Formula	Symmetry	Functional	Result
Ti4Cu2O	Fd-3m	r2SCAN	imaginary part of the interband dielectric function at 0.5 eV 48; imaginary part of the interband dielectric function at 0.75 eV 38; imaginary part of the interband dielectric function at 1 eV 30; imaginary part of the interband dielectric function at 1.25 eV 30; imaginary part of the interband dielectric function at 1.5 eV 28; imaginary part of the interband dielectric function at 2 eV 20
Cs2KUBr6	Fm-3m, No. 225	r²SCAN+U	electron band mass 0.44 m_e
RbMo6Se7	R-3, No. 148	r2SCAN	unscreened plasma frequency 0.89 eV; square root of the mean-square Fermi velocity 1.32 ×10⁵ m/s; resistivity–mean free path product (ρλ) 99.3 ×10⁻¹⁶ Ω m²; smallest principal plasma frequency 0.33 eV; ωp,max 1.06 eV; resistivity scaling figure of merit ρλ for the best axis 71.8 ×10⁻¹⁶ Ω m²
Y3TcO7	C222_1, No. 20	r2SCAN	total magnetic moment per atom 0.00 μB per atom